Simulation summary

Within r²SCAN+rVV10, a (010) slab of WVO₄ [Pmn2₁] (d_slab = 9.4 Å) is found to have a calculated E_gap of 0.00 eV.